Q: What does r2SCAN meta-GGA give for a chlorine–oxygen defect pair (Cl(C)–O(i)) in 4H-carborundum (lowest formation energy configuration for each q) (remark: not checked against measurements)?
A: The relaxation volume at charge +3, Fermi level at the top of the valence band is 20.9 Å³, the relaxation volume in charge state +3 with the Fermi level at the conduction band minimum is 21.9 Å³, the change in formation energy per unit tensile biaxial strain in the (001) plane for charge state +3 with the Fermi level at the valence band maximum is -736 meV/%, the strain derivative of the defect formation energy for uniaxial stress along [100] (tensile strain positive), charge state +3, EF at the VBM, minimum over defect orientations is -354 meV/% and the maximum strain derivative of the defect formation energy over orientations, uniaxial tension along [100], charge state +3, Fermi level at the VBM is -191 meV/%.